Computed values

DFT (LDA) gives gallium tantalate (space group #5) a theoretical density of 5.675 g cm⁻³, an average distance from each atom to its closest neighbor of 1.818 angstrom, a lattice parameter along the a axis of 8.882 angstrom, a length of lattice vector b of 5.646 angstrom, a unit-cell edge length c of 11.30 angstrom and an interaxial angle β in the conventional cell of 102.8 °. DFT (PBEsol) predicts that Ni5Co4Pd (space group P4/m) has a theoretical density of 9.619 g cm⁻³, an average distance from each atom to its closest neighbor of 2.405 angstrom, a lattice parameter along the a axis of 6.573 angstrom, a unit-cell edge length c of 2.539 angstrom and an average Ni-site bond length (first coordination sphere) of 2.589 angstrom. DFT (PBEsol) predicts that Bi₂NiAlO₆ (bismuth nickel aluminum oxide) (space group #146) has a theoretical density of 8.917 g cm⁻³, an average distance from each atom to its closest neighbor of 2.001 angstrom, a lattice parameter along the a axis of 5.408 angstrom, a unit-cell edge length c of 13.23 angstrom and a mean distance between the nickel site and the 6 closest atoms of 1.961 angstrom. DFT (PBE) gives Mg₃Cd₃Cu₂O₈ (magnesium cadmium copper oxide) (space group #25) a theoretical density of 6.069 g cm⁻³, an average distance from each atom to its closest neighbor of 2.089 angstrom, a lattice parameter along the a axis of 3.100 angstrom, a length of lattice vector b of 9.180 angstrom, a unit-cell edge length c of 6.395 angstrom and a mean distance between the copper site and the 6 closest atoms of 2.242 angstrom. rVV10 gives 1T-SnSSe a theoretical density of 5.029 g cm⁻³, an average distance from each atom to its closest neighbor of 2.691 angstrom, a lattice parameter along the a axis of 3.837 angstrom, a unit-cell edge length c of 5.950 angstrom and a mean distance between the tin site and the 6 closest atoms of 2.705 angstrom. DFT (PBE) predicts that ZrMoCN (space group #160) has a theoretical density of 7.778 g cm⁻³, an average distance from each atom to its closest neighbor of 2.217 angstrom, a lattice parameter along the a axis of 3.187 angstrom, a unit-cell edge length c of 15.53 angstrom and a mean distance between the zirconium site and the 6 closest atoms of 2.277 angstrom. DFT (r2SCAN) gives Sr₂CrHfO₆ (strontium chromium hafnium oxide) (space group #225) a theoretical density of 6.714 g cm⁻³, an average distance from each atom to its closest neighbor of 2.104 angstrom, a lattice parameter along the a axis of 7.917 angstrom and a mean distance between the hafnium site and the 6 closest atoms of 2.045 angstrom. DFT (PBEsol) gives TiSn2O6 (space group C2) a theoretical density of 5.481 g cm⁻³, an average distance from each atom to its closest neighbor of 1.920 angstrom, a lattice parameter along the a axis of 10.08 angstrom, a length of lattice vector b of 4.022 angstrom, a unit-cell edge length c of 6.147 angstrom and an interaxial angle β in the conventional cell of 112.0 °.